First-principles data

Q: What does PET-MAD-S 1.6 (machine-learned potential) give for Al2S3 (R-3c, #167) ((0001) biaxial strain, ε = +3%)?
A: The lowest zone-center optical phonon frequency (negative if imaginary) is 161.8 cm^-1.

Task: estimate the PET-OMAD-S+D3(BJ) (machine-learned potential) result for rutile MgF2 ((001) biaxial strain, ε = -2.4%).
Answer: lowest zone-center optical phonon frequency (negative if imaginary) -28.55 cm^-1

Q: What does MACE-MPA-0 (machine-learned potential) give for CaLu2FeO6 (R-3, #148)?
A: The lowest zone-center optical phonon frequency (negative if imaginary) is 123.6 cm^-1.

Q: What does MACE-MPA-0 (machine-learned potential) give for Ba2SrZr3O9 (P-3m1)?
A: The lowest zone-center optical phonon frequency (negative if imaginary) is -107.2 cm^-1.

Q: What does DFT (PBE) give for TaC (P6_3/mmc, #194)?
A: The lowest zone-center optical phonon frequency (negative if imaginary) is 171.4 cm^-1.

Q: What does PET-OMAD-S (machine-learned potential) give for Ta2CP (P6_3/mmc, #194)?
A: The lowest zone-center optical phonon frequency (negative if imaginary) is 89.84 cm^-1.

Task: estimate the r2SCAN+rVV10 result for HfTe2 (P-3m1, #164).
Answer: lowest zone-center optical phonon frequency (negative if imaginary) 94.43 cm^-1

Q: What does DFT (PBEsol) give for WGe (P-6m2, #187)?
A: The lowest zone-center optical phonon frequency (negative if imaginary) is 219.8 cm^-1.

Q: What does MACE-MPA-0 (machine-learned potential) give for Li2SrTaNbSe7 (Cmmm, #65)?
A: The lowest zone-center optical phonon frequency (negative if imaginary) is -87.59 cm^-1.

Task: estimate the PBE+D3(BJ) result for SnPtS4 (C2/m).
Answer: lowest zone-center optical phonon frequency (negative if imaginary) 94.76 cm^-1, ε∞ (isotropic average) 11.07 and zero-frequency electronic refractive index (directional average) 3.328

Task: estimate the CHGNet 0.3.0 (machine-learned potential) result for SnSi3 (P3m1).
Answer: lowest zone-center optical phonon frequency (negative if imaginary) 48.69 cm^-1

Q: What does Tersoff (force field) give for Ge2Si (I-4m2, #119) ((001) biaxial strain, ε = +1%)?
A: The lowest zone-center optical phonon frequency (negative if imaginary) is 134.9 cm^-1.

Task: estimate the DFT (PBE) result for NbP (I41md) (-4.5% biaxial strain in the (100) plane).
Answer: lowest zone-center optical phonon frequency (negative if imaginary) 187.9 cm^-1

Q: What does DFT (PBEsol) give for YGaN2 (R-3m, #166) (in the unit cell of YInN2)?
A: The lowest zone-center optical phonon frequency (negative if imaginary) is -74.77 cm^-1.

Q: What does DFT-LDA give for ZnPbPAs (P3m1, #156)?
A: The lowest zone-center optical phonon frequency (negative if imaginary) is 39.20 cm^-1.

Task: estimate the SevenNet-0+D3(BJ) (machine-learned potential) result for double perovskite Ba2ScNbO6 (Fm-3m, #225).
Answer: lowest zone-center optical phonon frequency (negative if imaginary) 89.74 cm^-1

Task: estimate the DFT (PBE) result for Hg2ZnS2Se (P3m1).
Answer: lowest zone-center optical phonon frequency (negative if imaginary) 23.66 cm^-1

Q: What does PET-OMat-S (machine-learned potential) give for Hf3VO8 (Cmmm, #65)?
A: The lowest zone-center optical phonon frequency (negative if imaginary) is -213.2 cm^-1.

Q: What does DFT (PBEsol) give for willemite-II Si3N4 (I-43d) (-1.5% biaxial strain in the (001) plane, other dimensions held)?
A: The lowest zone-center optical phonon frequency (negative if imaginary) is 268.1 cm^-1 and the ε∞ (isotropic average) is 4.697.
Measurements on unstrained Si3N4 (phase not stated) find an electronic permittivity of 4.

Task: estimate the MACE-MPA-0 (machine-learned potential) result for Ni3GeSi2 (Pmm2, #25).
Answer: lowest zone-center optical phonon frequency (negative if imaginary) 68.53 cm^-1

Q: What does PW91 give for corundum-type In2O3 (R-3c, #167)?
A: The lowest zone-center optical phonon frequency (negative if imaginary) is 115.1 cm^-1.

Task: estimate the PET-OMat-S (machine-learned potential) result for Ag3Zn3Ga2 (Pmm2, #25).
Answer: lowest zone-center optical phonon frequency (negative if imaginary) 42.25 cm^-1

Q: What does MEAM (force field) give for α-Ti ((0001) biaxial strain, ε = +1.5%)?
A: The lowest zone-center optical phonon frequency (negative if imaginary) is 174.6 cm^-1.

Task: estimate the DFT (PBE) result for strontiofluorite (SrF2) (at a pressure of 6 GPa).
Answer: lowest zone-center optical phonon frequency (negative if imaginary) 237.6 cm^-1 and ε∞ (isotropic average) 2.272
Measurements on SrF2 (Fm-3m) at ambient pressure find an electronic permittivity of 2.08 (square of refractive index, labelled sodium D line).

Task: estimate the DFT (PBEsol) result for MgZnSe2 (R3m, #160) (under uniaxial strain of +3% in the [0001] direction).
Answer: lowest zone-center optical phonon frequency (negative if imaginary) 54.54 cm^-1

Q: What does PET-OMat-S+D3(BJ) (machine-learned potential) give for Rb2SnO2 (P2_12_12_1, #19)?
A: The lowest zone-center optical phonon frequency (negative if imaginary) is 38.15 cm^-1.

Task: estimate the revPBE result for Mg4SnGe (P4/mmm, #123).
Answer: lowest zone-center optical phonon frequency (negative if imaginary) 80.75 cm^-1

Q: What does PET-OMat-S+D3(BJ) (machine-learned potential) give for WZ GaAs ((0001) biaxial strain, ε = -2.4%)?
A: The lowest zone-center optical phonon frequency (negative if imaginary) is 46.88 cm^-1.

Q: What does Stillinger-Weber (force field) give for Cd3SSeTe (P3m1, #156)?
A: The lowest zone-center optical phonon frequency (negative if imaginary) is 54.06 cm^-1.

Task: estimate the SevenNet-0 (machine-learned potential) result for HfTaGeO6 (Imm2, #44).
Answer: lowest zone-center optical phonon frequency (negative if imaginary) -156.1 cm^-1

Task: estimate the DFT (PBE) result for B3Al2P5 (C2).
Answer: lowest zone-center optical phonon frequency (negative if imaginary) 205.3 cm^-1, ε∞ (isotropic average) 10.04 and zero-frequency electronic refractive index (directional average) 3.168

Task: estimate the DFT-LDA result for 1T-TiSe2 (P-3m1) (-1.2% biaxial strain in the (0001) plane).
Answer: lowest zone-center optical phonon frequency (negative if imaginary) 144.4 cm^-1